{"compound": "bare CoSi2(111), ending in a Si-Co-Si trilayer", "system": "Al atom (bonded to C and 2 Cl, and to Co of the surface) of intact adsorbed AlMeCl2, coverage 0.91 per nm²", "method": "PBEsol ΔSCF on r2SCAN+rVV10 geometries", "remark": "its lab check passed, but had no case like this; its calibration, in a metal, may not carry over; at best metastable, as a reacted form is lower", "E_B(Al 2p3/2) (E_F = 0, calibrated to one experimental line) [eV]": 73.43}
{"compound": "bare (10-10) face of AlN", "system": "surface Al atom (bonded to 3 N, and to C of the adsorbate; 0.2 Å above the adsorbate-free surface's top heavy atom) beside reacted hexafluorobutadiene (split into 3 × F (on Al) and C4F3 (on Al and N)), coverage = 1.08/nm2", "method": "PBEsol ΔSCF on r2SCAN+rVV10 geometries", "remark": "its lab check passed, but had no case like this; its calibration, in a metal, may not carry over; other products may be lower", "Al 2p3/2 binding energy (referenced to the vacuum level of the adsorbate-free surface, calibrated to one measured line) [eV]": 77.86}
{"compound": "bare (111)-oriented copper surface", "system": "Al atom (bonded to 3 H and N, and to 3 Cu of the surface) of intact adsorbed AlH3(NEtMe2), coverage = 1.14/nm2", "method": "r2SCAN ΔSCF on r2SCAN+rVV10 geometries", "remark": "its lab check passed, but had no case like this; its calibration, in a metal, may not carry over; at best metastable, as a reacted form is lower", "E_B(Al 2p3/2) (E_F = 0, calibrated to one experimental line) [eV]": 73.31}
{"compound": "bare (111)-oriented aluminum surface", "system": "surface Al atom (bonded to 9 Al, and to I of the adsorbate; 0.2 Å above the adsorbate-free surface's top heavy atom; one of 2 alike) beside intact adsorbed SiH2I2, coverage = 0.91/nm2", "method": "RPBE ΔSCF on r2SCAN+rVV10 geometries", "remark": "its lab check passed, but had no case like this", "E_B(Al 2p3/2) (E_F = 0, calibrated to one experimental line) [eV]": 72.94, "ΔE_B(Al 2p3/2) relative to the substrate line [eV]": 0.30}
{"compound": "clean α-Al2O3(0001) surface", "system": "Al atom (bonded to C and 2 Cl, and to 3 O of the surface) of intact adsorbed AlMeCl2, coverage = 0.73/nm2", "method": "HSE06 ΔSCF on r2SCAN+rVV10 geometries", "remark": "its lab check passed, but had no case like this; its calibration, in a metal, may not carry over", "Al 2p3/2 binding energy (referenced to the vacuum level of the adsorbate-free surface, calibrated to one measured line) [eV]": 80.27}
{"compound": "bare Mo(110)", "system": "Al atom (bonded to 3 N, and to 3 Mo of the surface) of intact adsorbed Al(NMe2)3, coverage 0.89 per nm²", "method": "RPBE ΔSCF on r2SCAN+rVV10 geometries", "remark": "its lab check passed, but had no case like this; its calibration, in a metal, may not carry over", "E_B(Al 2p3/2) (E_F = 0, calibrated to one experimental line) [eV]": 73.42}
{"compound": "Ir(111), with a quarter layer of O in fcc hollows (2×2)", "system": "Al atom (bonded to C and 2 Cl, and to O of the surface) of intact adsorbed AlMeCl2, coverage 0.98 per nm²", "method": "r2SCAN ΔSCF on r2SCAN+rVV10 geometries", "remark": "its lab check passed, but had no case like this; its calibration, in a metal, may not carry over; at best metastable, as a reacted form is lower", "E_B(Al 2p3/2) (E_F = 0, calibrated to one experimental line) [eV]": 73.38}
{"compound": "bare (100) face of TiN", "system": "Al atom (bonded to H and 2 C, and to N of the surface) of intact adsorbed AlHMe2, coverage = 0.86/nm2", "method": "RPBE ΔSCF on r2SCAN+rVV10 geometries", "remark": "its lab check passed, but had no case like this; its calibration, in a metal, may not carry over", "E_B(Al 2p3/2) (E_F = 0, calibrated to one experimental line) [eV]": 73.56}
{"compound": "bare NiSi(010), in the setting Pnma, whose b is the shortest axis", "system": "Al atom (bonded to 2 C, and to Si of the surface) of intact adsorbed AlHMe2, coverage 0.89 per nm²", "method": "PBEsol ΔSCF on r2SCAN+rVV10 geometries", "remark": "its lab check passed, but had no case like this; the thin slab distorts; the surface is metastable, as it has a lower form; partly dissociated, with a bond stretched by over 18%; its calibration, in a metal, may not carry over; at best metastable, as a reacted form is lower", "E_B(Al 2p3/2) (E_F = 0, calibrated to one experimental line) [eV]": 72.54}
{"compound": "am-SiO2 with a surface OH concentration of 4.1 per nm²", "system": "Al atom (bonded to 3 O of the surface) of the adsorbed product of the step O-H* + (O)2AlMe* → (O)3Al* + CH4 (earlier: AlMe3 monomer binds at O-H and loses Me as CH4, then the grafted group loses Me as CH4 to another O-H), coverage = 0.69/nm2", "method": "HSE06 ΔSCF on r2SCAN+rVV10 geometries", "remark": "its lab check passed, but had no case like this; one small patch, and a learned potential made the glass; the surface is metastable, as it has a lower form; its calibration, in a metal, may not carry over; the product may have lower forms", "Al 2p3/2 binding energy (referenced to the vacuum level of the adsorbate-free surface, calibrated to one measured line) [eV]": 81.73}